First-principles data

| formula | symmetry | system | theory | result |
|---|---|---|---|---|
| YScCS | R3m | - | LDA+SOC | density of electronic states g(E) within roughly 0.2 eV on either side of the Fermi level 0.066 states/eV per atom |
| Cu₂PdSc₂(110) surface | I4/mmm, tetragonal | 11.6 Å film | HSE06 | density of electronic states g(E) within roughly 0.2 eV on either side of the Fermi level 0.470 states/eV per atom |
| FeMn₄Ti₅(101) surface | P4/mmm, tetragonal | 8.6 Å film | PBEsol | density of electronic states g(E) within roughly 0.2 eV on either side of the Fermi level 0.876 states/eV per atom; spin polarization near EF -23.18 %; maximum local spin moment 3.389 μB |
| NiSi | - | thin (001)-oriented layer, about 8 Å thick | r2SCAN | density of electronic states g(E) within roughly 0.2 eV on either side of the Fermi level 0.427 states/eV per atom |